We ran DFT (r2SCAN) on LiCrS2 (space group P63mc) and found that its net magnetization is 0.0 μB/atom. When orthorhombic Sr₂Ta₂O₅(SO₄)₂ (space group No. 64) is calculated with DFT (r2SCAN), the net magnetization is 0.0 μB/atom. We ran r2SCAN+rVV10 on monoclinic Bi₂PN (space group No. 5) and found that its net magnetization is 0.0 μB/atom. We ran DFT (r2SCAN) on cubic MgCuZn₃ (space group No. 225) and found that its net magnetization is 0.0 μB/atom. When Mn2FeOsO6 (space group R3) is calculated with r2SCAN+U, the net magnetization is 0.2 μB/atom. We ran r2SCAN+rVV10 on triclinic Zn₃O₂Te (space group No. 1) and found that its net magnetization is 0.0 μB/atom. We ran r2SCAN+rVV10 on orthorhombic Y₂Zr₂O₂N₂I₃F (space group No. 59) and found that its net magnetization is 0.0 μB/atom. When tetragonal LaF (space group No. 141) is calculated with r2SCAN+rVV10, the net magnetization is 0.0 μB/atom.